Task: estimate the r²SCAN+rVV10 result for Pb2GeS4 (space group #14) (remark: without LO-TO splitting).
Answer: highest zone-center phonon 413 cm-1

Q: What does r²SCAN+rVV10 give for Ba2SrI6 (space group #139) (remark: without LO-TO splitting)?
A: The highest zone-center phonon is 118 cm-1.

Task: estimate the r²SCAN+rVV10 result for Ba2IrTaO6 (space group #225) (remark: without LO-TO splitting).
Answer: highest zone-center phonon 819 cm-1

Task: estimate the r2SCAN result for LuCuSe2 (space group #156) (remark: without LO-TO splitting).
Answer: highest zone-center phonon 215 cm-1

Task: estimate the r2SCAN result for CsNbMoO6 (space group #46) (remark: without LO-TO splitting).
Answer: highest zone-center phonon 921 cm-1

Task: estimate the HSE06 result for KOH (space group P21/c) (remark: without LO-TO splitting).
Answer: highest zone-center phonon 3720 cm-1

Task: estimate the r²SCAN+rVV10 result for KNaAl2Te4 (space group #124) (remark: without LO-TO splitting).
Answer: highest zone-center phonon 364 cm-1

Q: What does r2SCAN give for Cs5Pb3F11 (space group #46) (remark: without LO-TO splitting)?
A: The highest zone-center phonon is 408 cm-1.